Crystal; Symmetry; Case; Functional; Remark; Result
one Mo atom on free-standing monolayer 1H-MoS2 with O in place of one S of the upper face; -; -; RPBE on r2SCAN+rVV10 geometries; "not checked against measurements; assumes that the spin changes freely"; penetration barrier through the sheet from the most stable site 3.60 eV
Mo (molybdenum); Im3̄m, #229; P_Mo at the unstable stacking fault along the 1/2[111̄] slip path on (112); r2SCAN meta-GGA; not checked against measurements; ΔE_seg (site adjacent to the fault plane, nearest position, negative = segregation favored) -1.321 eV
InGaZnO₄ (indium gallium zinc oxide); P2/m, #10; H interstitial neighboring a Ga vacancy defect, with its cations ordered, net spin 1 μB at charge -1 and 0 μB at charge -2; r2SCAN meta-GGA; "one charge is never the lowest (negative U); such energies were too low in their lab check"; "vertical luminescence energy for conduction-band electron capture, initial defect charge -1 0.62 eV; E_opt (vertical), electron photoionization to the conduction band from charge -2 1.51 eV; vertical emission energy for radiative capture of a hole by the defect in charge state -2 0.29 eV; E_opt (vertical), hole photoionization to the valence band from charge -1 1.17 eV"
surface reaction C₂H₅_ads → C₂H₄_ads + H_ads on CoAl(110), Al/Co termination; -; -; harmonic transition-state theory on rev-vdW-DF2; this method missed its lab check on barriers; "log₁₀ of the forward rate constant kf (s⁻¹) at 200 °C 11.3; log₁₀ of the forward rate constant kf (s⁻¹) at 300 °C 11.5; log₁₀ of the forward rate constant kf (s⁻¹) at 400 °C 11.6; log₁₀(k_−1/s⁻¹), reverse step, per site with θ = 1 for each reacting adsorbate, T = 300 °C 4.8"
Cl-terminated Si(111) (one Cl per surface Si atom); -; recoil ejection of SiCl from the surface, kick 50° from the outward normal at a random open azimuth to the group SiCl as a whole, which has 3 Si-Si bonds to the surface and whose Si lies 2.06 Å below the highest atom, 1.15 nm² cell at 0 K, one trajectory after a recoil of 8.811 eV; r2SCAN molecular dynamics; -; "ΔE_pot at 175.3 fs 6.69 eV; ΔE_pot at 210.76 fs 6.89 eV; ΔE_pot at 243.68 fs 6.58 eV"
dangling bond on an As atom back-bonded to one As, one Ga and one In, near the interface between Al₂O₃ and In₀.₅Ga₀.₅As(001) terminated by As; -; 1.3 Å into the In0.5Ga0.5As from interface 1, the upper As-terminated (001) face of In0.5Ga0.5As against Al2O3, total charge +1, reaction: As-H + H in a bond of the channel → bare As + H2; r2SCAN meta-GGA; "one path at one site in one model; the bonds that change differ from those named; a lower spin state wasn't relaxed; not checked against measurements"; reverse activation energy 0.75 eV
free-standing (0001) film of 5 cation layers cut from layered hexagonal (P63/mmc) AlN; -; indexed on a 3.3 × 3.3 × 4.1 Å cell, bare; r2SCAN+rVV10; not checked against measurements; "average bond distance in metal layer 1 counting inward from the surface (mean of top and bottom) 1.922 Å; average bond distance in metal layer 2 counting inward from the surface (mean of top and bottom) 1.946 Å; average bond distance in metal layer 3 counting inward from the surface (mean of top and bottom) 1.942 Å"
product complex of the gas-phase ligand exchange Ir(hfac)(CO)2 + AlH3 → IrH(CO)2 + AlH2(hfac); -; "singlet; hfac: hexafluoroacetylacetonate"; ωB97X-D3(BJ); -; "entropy relative to the separated reactants at 298 K and 1 bar -143.7 J/(mol K); Ir–Al distance for the extra bond between the two reactants 2.37 Å; Mayer bond order (MBO) of the additional Ir–Al bond linking the reactants 0.92; Ir–H distance for the extra bond between the two reactants 1.66 Å; Mayer bond order (MBO) of the additional Ir–H bond linking the reactants 0.65; Hirshfeld partial charge summed over the first reactant's atoms -0.11 e"